Computed values

With r2SCAN+rVV10, we obtain for one F atom on free-standing monolayer 1H-WSe2 lacking two Se atoms, one from each face and as near each other as possible (remark: bonds of the sheet break open; only between two bound sites, not for getting free; leaving the opening costs more) a zero-point correction to the barrier to pass through the sheet from where it lands of -0.01 eV.